r2SCAN predicts that Ba3Zn4Ga4 in Immm, orthorhombic has an electrons per atom (filled shells, Ba 5p) of 6.0, a band centre from the Fermi level (filled shells, Ba 5p) of -13.52 eV, an electrons per atom (filled shells, Zn 3d) of 10, a band centre from the Fermi level (filled shells, Zn 3d) of -7.27 eV, an electrons per atom (filled shells, Ga 4s) of 1.6 and a band centre from the Fermi level (filled shells, Ga 4s) of -5.92 eV.
r2SCAN gives VMn3P4 in Pm, monoclinic a formation energy of -0.64 eV per atom.
r2SCAN predicts that Y6Ir5 in Immm has an absorption of a small sphere in water (400 to 700 nm) of 22 μm²/μm³ and an absorption of a small sphere in water (700 to 1350 nm) of 4.8 μm²/μm³.
r2SCAN predicts that Bi2MgO5 in Cmcm, orthorhombic has a plasma frequency of 2.95 eV, a rms Fermi velocity of 4.30 ×10⁵ m/s, a resistivity times mean free path of 25.6 ×10⁻¹⁶ Ω m², a lowest plasma frequency of 0.79 eV, a highest plasma frequency of 4.48 eV and a resistivity times mean free path along best axis of 12.1 ×10⁻¹⁶ Ω m².
r2SCAN gives Mg2AuGa2 in C2/m, monoclinic a formation energy of -0.32 eV per atom.
r2SCAN gives Tm2Ni2In in Cmmm a colour CIELAB (L*) of 78, a colour CIELAB (a*) of 3, a colour CIELAB (b*) of 5 and a colour CIELAB (C*) of 5.
r²SCAN+U gives K3Cu2MnCl9 in P-3m1, trigonal a calculated band gap of 0.00 eV.
r²SCAN+rVV10 predicts that AuTe2S in P-1 has a permittivity at 633 nm (ε1) of 8.6 and a permittivity at 633 nm (ε2) of 20.
r2SCAN predicts that Pa2ZnAl3 in P6_3/mmc, hexagonal has a site moments (Pa) of 0.45 μB.
r2SCAN predicts that WRh4Ir2 in C2/m, monoclinic has an absorption of a small sphere in water (400 to 700 nm) of 7.3 μm²/μm³ and an absorption of a small sphere in water (700 to 1350 nm) of 1.9 μm²/μm³.
r²SCAN shifted to the HSE06 gap predicts that Li2Hg2TeO6 in C2/m, monoclinic has a refractive index at 589 nm (at 21° from a) of 1.95, a refractive index at 589 nm (along b) of 1.96 and a refractive index at 589 nm (at 16° from c) of 2.28.
r2SCAN predicts that Au4GeBi in F-43m, cubic has a reflectance (450 nm) of 56 %, a reflectance (550 nm) of 53 %, a reflectance (633 nm) of 55 % and a reflectance (650 nm) of 56 %.
r²SCAN+U gives K2Ni2CoO6 in C2/m a nearest neighbours (Co–O) of 1.87 Å, a nearest neighbours (Ni–O) of 1.90 Å and a nearest neighbours (K–O) of 2.61 Å.
r2SCAN predicts that Zr4CoZn in P4/mcc has a formation energy of -0.17 eV per atom.
r2SCAN predicts that protactinium(IV) oxide in Fm-3m, cubic has an interband ε2 (3 eV) of 0.37 and an interband ε2 (5 eV) of 0.41.
r²SCAN+rVV10 gives Co2TaS3 in P2_1/m, monoclinic a formation energy of -0.65 eV per atom.
r2SCAN predicts that YRuSn in P4/nmm, tetragonal has a calculated band gap with spin-orbit coupling of 0.00 eV.
r2SCAN predicts that Pd6Sn2Te in P-62m, hexagonal has an electrons per atom (filled shells, Pd 4d) of 9.4, a band centre from the Fermi level (filled shells, Pd 4d) of -3.22 eV, an electrons per atom (filled shells, Sn 5s) of 1.4, a band centre from the Fermi level (filled shells, Sn 5s) of -8.23 eV, an electrons per atom (filled shells, Sn 5p) of 2.6 and a band centre from the Fermi level (filled shells, Sn 5p) of -4.05 eV.
HSE06 gives Ba2YCo2F11 in P3_2, trigonal a sizes of the largest moments within atomic spheres (Co) of 2.62 μB.
r2SCAN gives ordered CaSe0.5S0.5 in P4/mmm, tetragonal a distance to the next valence band of 0.00 eV.
r²SCAN+rVV10 gives C30H24Cl2CuN4O2 in P-1, triclinic a formation energy of -0.09 eV per atom.
r²SCAN+rVV10 gives C14H12MnN2O4S in P-1 a bulk over shear modulus of 2.00, a longitudinal sound speed of 4.02 km/s, a transverse sound speed of 2.20 km/s, a mean sound speed of 2.45 km/s, a Debye temperature of 342 K and a minimum lattice thermal conductivity of 1.0 W/(m K).
r²SCAN+rVV10 predicts that ordered BaTe0.5S0.5 in P6_3/mmc, hexagonal has an electrons per atom (filled shells, S 3p) of 5.5 and a band centre from the valence band top (filled shells, S 3p) of -1.73 eV.
r2SCAN gives Pd6BiSb in P4/mmm, tetragonal a unscreened plasma energy of free electrons of 4.38 eV, a least unscreened plasma energy over polarisations of 4.09 eV, a lowest plasmon of 13.92 eV, a plasmonic quality −ε1/ε2 at 633 nm of 0.23, a sunlight absorbed by an opaque piece of 39 % and a daylight through a 10 nm film of 16 %.
r2SCAN gives Cu2NiPSe4 in P1, triclinic a resistivity times mean free path along worst axis of 438 ×10⁻¹⁶ Ω m².
r2SCAN predicts that RbK3(TeO3)2 in P-3, trigonal has a mean Bader basin volume (Rb) of 26.0 Å³, a mean Bader basin volume (K) of 20.4 Å³, a mean Bader basin volume (Te) of 24.8 Å³ and a mean Bader basin volume (O) of 19.5 Å³.
r2SCAN predicts that Sr2GaAl7 in P-4m2 has a formation energy of -0.28 eV per atom.
r²SCAN+U predicts that CaNbWO6 in Pc has an elastic constant (C44) of 51.4 GPa, an elastic constant (C55) of 48.4 GPa, an elastic constant (C66) of 171 GPa, an elastic constant (C15) of -5.2 GPa, an elastic constant (C25) of -2.8 GPa and an elastic constant (C35) of -7.6 GPa.
GW (G₀W₀@r²SCAN) predicts that BiAsO4 in I41/a has a calculated band gap of 4.89 eV.
r²SCAN+rVV10 gives C15H16ClCuN3O2 in P-1, triclinic a hole mass (at 10° from c) of 28 m_e and a hole mass (at 5° from b) of 33 m_e.
HSE06 gives Sr2CuAgSb2 in P-6m2, hexagonal a calculated least direct gap of 1.10 eV, a calculated band gap with spin-orbit coupling of 0.22 eV and a calculated least direct gap with spin-orbit coupling of 0.91 eV.
r²SCAN+rVV10 gives C18H6Mg3O12 in R-3, rhombohedral an electron density of states mass of 11 m_e, an effective density of conduction states at 300 K of 9.7e+20 per cm³, a distance to the next conduction band of 0.01 eV, a hole mass of 11 m_e, a hole density of states mass of 13 m_e and an effective density of valence states at 300 K of 1.1e+21 per cm³.